{"compound": "stannite-type HgCu2SiTe4", "system": "+1.6% strain along [100], no Poisson relaxation", "method": "PET-OMat-S (machine-learned potential)", "lowest q = 0 optical phonon frequency ν_opt (minus sign if imaginary) [cm-1]": 32.16}